Simulation summary

We ran r2SCAN on Cu2S (cuprous sulfide) (space group C2/c, monoclinic) and found that its bulk elastic modulus is 61 GPa.
We ran r2SCAN on LiLuSn (space group F-43m, cubic) and found that its bulk elastic modulus is 56 GPa.
When Zr2Pd3CuIn2 (space group R3m, rhombohedral) is calculated with r2SCAN, the bulk elastic modulus is 145 GPa.
When LaSc(BO3)2 (space group R-3, rhombohedral) (non-spin-polarized) is calculated with r2SCAN, the bulk elastic modulus is 144 GPa.
When CoNiAs (space group P4/nmm, tetragonal) (non-spin-polarized) is calculated with r2SCAN, the bulk elastic modulus is 197 GPa.
We ran r2SCAN on NaReO4 (space group I41/a) and found that its bulk elastic modulus is 32 GPa.
We ran r2SCAN on PdF2 (palladium(II) fluoride) (space group Im-3m, cubic) and found that its bulk elastic modulus is 27 GPa.
When RuOs8Pd (space group P3m1, trigonal) (non-spin-polarized) is calculated with r2SCAN, the bulk elastic modulus is 378 GPa.
We ran PBE on Nb2B3 (space group Cmcm, orthorhombic) and found that its bulk elastic modulus is 278 GPa.
We ran r2SCAN+rVV10 on LiPd2AlO6 (space group C2/m, monoclinic) and found that its bulk elastic modulus is 82 GPa.
When TiNi2B2C (space group I4/mmm, tetragonal) is calculated with r2SCAN, the bulk elastic modulus is 227 GPa.
When Rb2ThF6 (space group P-62m) is calculated with r2SCAN, the bulk elastic modulus is 47 GPa.